{"formula": "MgZr3N", "sg": "Pm-3m", "xc": "PBEsol", "B0 [GPa]": 136}
{"formula": "Cd4Cu3", "sg": "I4/mmm", "xc": "PET-MAD-S 1.6 (machine-learned potential)", "B0 [GPa]": 82}
{"formula": "CuZr2Sb3", "sg": "P-4m2", "xc": "PBEsol", "B0 [GPa]": 104}
{"formula": "RuFeP4", "sg": "P2/m", "xc": "MACE-MPA-0 (machine-learned potential)", "B0 [GPa]": 180}